DFT (PBEsol) gives trigonal Zr$_2$HfC$_3$(10$\bar{1}$0) (space group P$\bar{3}$m1) (11.4 Å film) a calculated E$_{gap}$ of 0.00 eV.
DFT (PBEsol) gives a neutral vanadium-site vacancy ($\mathrm{v_{V}}$) in trigonal V$_2$MnBaK$_2$O$_8$ (space group P$\bar{3}$m1) (28-atom cell, from the pure elements) an E$_f$ of 7.09 eV.
DFT (r2SCAN) gives tetragonal Ir$_2$HfMg(110) (space group P4/mmm) (9.1 Å film) a WF of 4.56 eV.
SCAN predicts that tetragonal SnGa$_3$Rh$_4$Sr$_2$ (space group P$\bar{4}$m2) has a DOS within ~0.4 eV of E$_F$ of 0.440 states/eV per atom.
DFT (PBEsol) predicts that the (110) surface of Ti4CuZn (space group P4/mmm) (8.2 Å film) has a WF of 4.09 eV.
hybrid DFT (HSE06) predicts that a neutral In vacancy (next to 9 Ag and 3 In) in Ag5In4 (space group P-1) (36-atom cell, In-rich) (remark: doubtful: it includes the strain energy of another functional's geometry) has an E$_f$ of 0.55 eV.
HSE12s predicts that monoclinic Co$_3$PdSiGe$_3$(010) (space group Cm) (8.9 Å film) has a WF of 4.72 eV.
hybrid DFT (HSE06) gives cubic ScRbCs$_2$F$_6$ (space group Fm$\bar{3}$m) a calculated E$_{gap}$ of 8.65 eV.